Task: estimate the r2SCAN result for the OsCa4N4 (102) surface (P-1, triclinic).
Answer: γ_surf 0.9 J/m²

Task: estimate the r2SCAN result for the Mg4Ca7SrO12 (11-20) surface (P3m1, trigonal).
Answer: γ_surf 1.1 J/m²

Task: estimate the r2SCAN result for the ReTa7Ba8O16N8 (102) surface (P4mm, tetragonal).
Answer: γ_surf 1.3 J/m²

Q: What does r2SCAN give for the BaSiF6 (210) surface (F-43m, cubic)?
A: The γ_surf is 0.4 J/m².

Task: estimate the r2SCAN result for the GaZnRh2 (001) surface (P4/mmm, tetragonal).
Answer: γ_surf 2.1 J/m²

Task: estimate the r2SCAN+rVV10 result for the Ba3Te4O11 (10-1) surface (P-1, triclinic).
Answer: γ_surf 0.5 J/m²

Q: What does r2SCAN+rVV10 give for the (110) surface of HgCd2SeS2 (Cmc21)?
A: The γ_surf is 0.4 J/m².

Q: What does r2SCAN+U+rVV10 give for the VTi4O8 (001) surface (P1, triclinic)?
A: The γ_surf is 1.0 J/m².

Q: What does r2SCAN+rVV10 give for the GaMgAgTe3 (103) surface (I-42d, tetragonal)?
A: The γ_surf is 0.5 J/m².

Q: What does r2SCAN+rVV10 give for the chalcopyrite CdGeAs2 (211) surface (I-42d, tetragonal)?
A: The γ_surf is 0.8 J/m².

Q: What does r2SCAN give for the (110) surface of MnNi7 (Fm-3m)?
A: The γ_surf is 2.4 J/m².

Task: estimate the r2SCAN result for the Sn4Ga7InMg4N16 (101) surface (I-4, tetragonal) (remark: may be polar).
Answer: γ_surf 2.2 J/m²

Task: estimate the r2SCAN result for the RhMoSi (210) surface (Pnma, orthorhombic).
Answer: γ_surf 2.3 J/m²

Q: What does r2SCAN+rVV10 give for the InNaS2 (10-14) surface (R-3m, rhombohedral)?
A: The γ_surf is 0.5 J/m².

Task: estimate the r2SCAN result for the (001) surface of Fe4Ni5 (I4/mmm).
Answer: γ_surf 2.4 J/m²

Task: estimate the PBEsol result for the (121) surface of Ti4Al (Imma).
Answer: γ_surf 2.1 J/m²

Q: What does r2SCAN give for the GaCuGeTe4 (112) surface (I-4, tetragonal) (remark: may be polar)?
A: The γ_surf is 0.4 J/m².

Q: What does r2SCAN give for the ordered CdTe0.2Se0.8 (101) surface (I-4m2, tetragonal)?
A: The γ_surf is 0.4 J/m².

Task: estimate the r2SCAN result for the FeZr6Te2 (10-10) surface (P-62m, hexagonal).
Answer: γ_surf 1.1 J/m²

Task: estimate the r2SCAN result for the InTi2C (20-21) surface (P63/mmc, hexagonal).
Answer: γ_surf 2.0 J/m²

Task: estimate the r2SCAN+rVV10 result for the (110) surface of Bi24IrTe23Se24 (Cm) (remark: perhaps lowered by a distortion).
Answer: γ_surf 0.5 J/m²

Task: estimate the r2SCAN result for the Er2Se3O9 (100) surface (P-1, triclinic).
Answer: γ_surf 0.3 J/m²

Task: estimate the r2SCAN result for the (011) surface of LiSr2Zn (Amm2).
Answer: γ_surf 0.4 J/m²

Q: What does PBEsol give for the TaBaS3 (10-10) surface (P63/mmc, hexagonal)?
A: The γ_surf is 0.3 J/m².

Task: estimate the r2SCAN result for the SnTi2CaO6 (001) surface (Pmn21, orthorhombic).
Answer: γ_surf 0.9 J/m²

Task: estimate the r2SCAN result for the Mn4Si7 (103) surface (P-4c2, tetragonal) (remark: may be polar).
Answer: γ_surf 2.1 J/m²

Q: What does r2SCAN+rVV10 give for the Au3Zr2 (111) surface (P4/nmm, tetragonal)?
A: The γ_surf is 1.8 J/m².

Task: estimate the r2SCAN result for the (211) surface of ThMg16Al12 (I-43m).
Answer: γ_surf 0.8 J/m²

Task: estimate the r2SCAN result for the (110) surface of Fe11Si5 (I4/mmm).
Answer: γ_surf 1.9 J/m²

Task: estimate the r2SCAN result for the (0001) surface of ZrNiAl (P-62m) (no spin).
Answer: γ_surf 2.2 J/m²

Q: What does r2SCAN give for the MgI2O6 (011) surface (P21, monoclinic)?
A: The γ_surf is 0.4 J/m².

Task: estimate the r2SCAN result for the SnTi3O8 (010) surface (Cmmm, orthorhombic).
Answer: γ_surf 0.7 J/m²